According to r²SCAN, Au substituting for Pd (site 3 of 5) in Pd2CuSn (space group Pmmm) (6.25% Au) has an a-axis lattice constant of 3.975 angstrom, a unit cell dimension b of 7.841 angstrom, a cell parameter along the c axis of 7.960 angstrom, a ⟨d⟩ from the doped site to its 12 NNs of 2.847 angstrom and a lattice volume change on a per-atom basis of 0.689 %. According to r²SCAN, a neutral missing Sc atom in tetragonal ScMg2Ge (space group P4/mmm, no. 123) (calculated in a cell of 32 atoms) has an average DOS within approximately ±0.4 eV of the Fermi level of 0.304 states/eV per atom. At the HSE06 level, ScTl2InBr6 (space group R3) shows a theoretical largest gap near EF of 3.273 eV and a theoretical energy of the lowest unoccupied state relative to the highest occupied state of 3.273 eV. According to r²SCAN, a (110) film of MnRhTe (about 11 Å thick (on the ordered crystal's own axes), with Fe for the outermost Mn) has a net magnetic moment μ of 1.46 μB/atom.